ordered PbS0.75Se0.25 [R-3m], under biaxial strain of -3% in the (0001) plane | PBEsol | a-axis lattice constant 4.079 Å | lattice constant c 42.55 Å | density 8.158 g/cm^3 | average nearest-neighbour interatomic distance 2.938 Å | smallest first-neighbour distance of selenium 3.008 Å | longest center-to-vertex distance in the Se coordination polyhedron 3.008 Å
GeSiSb2Cl2 [Pmm2] | r2SCAN+rVV10 | D(E) averaged from about 0.2 eV below to about 0.2 eV above EF 0.351 states/eV per atom
Na2HCl [R-3m], +3% biaxial strain in (0001), no Poisson relaxation | PBEsol (remark: without LO-TO splitting) | maximum zone-center phonon frequency (no LO-TO splitting) 616 1/cm
ordered ZnS0.75Se0.25 [Pm] | PET-OMat-S (machine-learned potential) | mean atomic volume 21 Å3/atom